r²SCAN predicts that a neutral Cr vacancy defect (site 1 of 4) in intermetallic HfTa2Cr8Al (P3m1, No. 156) (supercell of 36 atoms) has a mean outward shift of the defect site's first shell of neighbours of -0.039 Å and a largest shift of a host atom of 0.072 Å. GGA-PBEsol gives a neutral Cr-on-Pd antisite in CrPd4Au4 (I4/mmm) (27-atom cell) (remark: not the ground state) a mean outward shift of the defect site's first shell of neighbours of -0.014 Å and a largest shift of a host atom of 0.127 Å. r²SCAN predicts that a neutral Sc-on-Rh antisite in intermetallic ScRhZn4 (F-43m, No. 216) (supercell of 24 atoms) has a mean outward shift of the defect site's first shell of neighbours of 0.031 Å and a largest shift of a host atom of 0.068 Å. r²SCAN gives a neutral Zr vacancy defect (site 2 of 2) in Zr4SnC2Sb (P-6m2, No. 187) (supercell of 32 atoms) a mean outward shift of the defect site's first shell of neighbours of 0.135 Å and a largest shift of a host atom of 0.135 Å. r2SCAN+D3(BJ) gives a neutral In-on-Rh antisite in InRhF6 (C2/m) (32-atom cell) a mean outward shift of the defect site's first shell of neighbours of 0.092 Å and a largest shift of a host atom of 0.111 Å. r²SCAN predicts that a neutral Ag vacancy defect in AgCuPS4 (I-4, No. 82) (supercell of 35 atoms) has a mean outward shift of the defect site's first shell of neighbours of -0.173 Å and a largest shift of a host atom of 0.204 Å. r2SCAN+D3(BJ) predicts that a neutral W vacancy defect (5-fold site) in Ta2W2S7Te (P1, No. 1) (supercell of 24 atoms) has a mean outward shift of the defect site's first shell of neighbours of 0.009 Å and a largest shift of a host atom of 0.534 Å. r²SCAN predicts that a neutral Sc-on-Se antisite (5-fold site) in lanthanum yttrium scandium selenide La3Y3ScSe8 (R-3m, No. 166) (supercell of 30 atoms) has a mean outward shift of the defect site's first shell of neighbours of -0.044 Å and a largest shift of a host atom of 0.219 Å.